{"compound": "rhombohedral double perovskite Ba2BiO6Ta", "system": "-2% biaxial strain parallel to (10-10)", "method": "PBEsol", "energy relative to the unstrained cell [meV/atom]": 6.055, "mean in-plane stress, positive in tension [GPa]": -3.672}
{"compound": "anti-K2NiF4-type Bi2Ca4O", "system": "+6.75% shear, axes [001] and [110]", "method": "r2SCAN", "energy relative to the unstrained cell [meV/atom]": 10.85, "shear stress [GPa]": 1.966}
{"compound": "BrCa4ClH6", "space_group": "No. 12", "method": "PBEsol", "remark": "doubtful: it relaxed to a cell whose proportions differ from the given one's by over 8%", "mean electronic relative permittivity": 5.066, "long-wavelength refractive index (mean over directions)": 2.251}
{"compound": "BiTaO4", "space_group": "Cmc21", "measured": "BiTaO4 (phase not stated): band gap 2.6 eV", "method": "HISS", "calculated band gap [eV]": 4.8}